Calculated properties

At the DFT-PBEsol level, Ni5Te8 in C2/m shows an average distance from the Ni site to its first coordination shell of 2.736 Å.
At the DFT-r2SCAN level, monoclinic Zn2Ni4Sc3 in No. 12 shows an average distance from the Ni site to its first coordination shell of 2.811 Å.
According to DFT-PBEsol, Pu2Ni in P-62m (remark: not the ground state; doubtful: the result may have an error that comes from the set-up or the analysis) has an average distance from the Ni site to its first coordination shell of 2.781 Å.
According to DFT-r2SCAN, monoclinic Ni5Ge in No. 12 has an average distance from the Ni site to its first coordination shell of 2.501 Å.